Computed values

According to SCAN, tetragonal perovskite PbVO3 (non-spin-polarized) has a DOS near E_F (about ±0.4 eV) of 0.359 states/eV per atom.
According to r²SCAN, rutile MnF2 (P42/mnm) (remark: doubtful) has a m_h* (harmonic average over directions) of 3.397 m_0.